Simulation summary

| formula | system | functional | remark | log10 of the site-normalized forward rate constant in s⁻¹ at unit coverages, 200 °C | log10 of the site-normalized forward rate constant in s⁻¹ at unit coverages, 300 °C | log10 of the site-normalized forward rate constant in s⁻¹ at unit coverages, 400 °C |
|---|---|---|---|---|---|---|
| reaction Ru(dmbd)(CO)3* + O* → Ru(CH3C(CH)C(CH2)CH3)(CO)3* + OH* on Ru(10-15) precovered with 5.9 O per nm² | 1.69 nm² cell, dmbd: 2,3-dimethylbutadiene | harmonic transition-state theory on optB88-vdW//rev-vdW-DF2 | the same calculation in rev-vdW-DF2 missed its lab check on clean surfaces' barriers; the layer rearranges into a higher form than its reference, and a lower one may exist; the search may have missed a lower arrangement of the layer; only an estimate, as no saddle converged; may be too fast, as any rise to the separated fragments isn't counted | -5.9 | -2.5 | 0.0 |
| the reaction RhCl(PF3)2* + B* → Rh(PF3)2* + BCl* on Rh(100) | - | harmonic transition-state theory on rev-vdW-DF2 | this method missed its lab check on barriers; a bond is so stretched that an adsorbate may be little more than its pieces; the barrier may be far too high, as the path may not begin at the reactant's lowest pose | 2.9 | 4.6 | 5.8 |